## Heusler Rh2CuSn (Fm-3m)
DFT (PBEsol) results
remark: not checked against measurements
Fermi surface area summed over both spins: 22.7 Å⁻²
mean Fermi velocity: 6.88 ×10⁵ m/s
density of states at the Fermi level: 0.414 states/(eV atom)